Simulation summary

hexagonal indium tantalum selenide InTaSe2 [P-6m2] by r²SCAN -> interband contribution to ε_2 at 3 eV 13, interband contribution to ε_2 at 5 eV 13